According to DFT-PBEsol, Zn4Be2TeS2Se3 (space group Cm, no. 8) has a mixing energy relative to Be2Zn4S3Se3 and Be2Zn4Te3Se3 in the P1 structure of 27.02 meV atom⁻¹.